Computed values

At the GGA-PBEsol level, ZnHg<sub>5</sub>Te<sub>6</sub> in P1, No. 1 shows a volume of 29 Å³/atom.